First-principles data

| Compound | Space group | Functional | Calculated E_gap [eV] |
|---|---|---|---|
| NaLi4F5 | I4/m | an optimally tuned hybrid | 14.2 |
| Bi2O2Se | P-3 | HSE06 | 2.2 |